Simulation summary

Calculations on CeRh₃B [Pm3̄m, no. 221] with DFT-PBE yield a crystallographic density D_x of 10.07 g/cm^3, a signed distance to the hull of all other phases (positive above) of -22 meV per atom, an E_coh of 6.31 eV/atom and a DOS at the Fermi level of 0.66 per eV per atom. Calculations on RbLuHf₂O₆ [P2₁/m, no. 11] with r2SCAN+rVV10 yield a crystallographic density D_x of 9.03 g/cm^3, a signed distance to the hull of all other phases (positive above) of 95 meV per atom and an E_coh of 7.06 eV/atom. Measurements on Cu3AsSe4 (I-42m) find a density of 5.74 g/cm³ (298 K, pycnometric). With DFT-r2SCAN, we obtain for Cu3AsSe4 [Pmn21] a crystallographic density D_x of 5.65 g/cm^3, a signed distance to the hull of all other phases (positive above) of 8 meV per atom, an E_coh of 3.27 eV/atom and a DOS at the Fermi level of 0.17 per eV per atom. When Na3VO4 (cubic) is measured, the density is 2.722 g/cm³. Calculations on Na₃VO₄ (sodium orthovanadate) [P2₁/m, no. 11] with DFT-r2SCAN yield a crystallographic density D_x of 2.85 g/cm^3, a signed distance to the hull of all other phases (positive above) of 31 meV per atom and an E_coh of 4.72 eV/atom.